Simulation summary

Q: What does PET-OMAD-S (machine-learned potential) give for Al2B3N5 [C2]?
A: The volume is 8 A^3/atom.

Q: What does Tersoff (force field) give for SiGe [R$\bar{3}$m, #166] (+1% equibiaxial strain in (10$\bar{1}$0))?
A: The volume is 22 A^3/atom.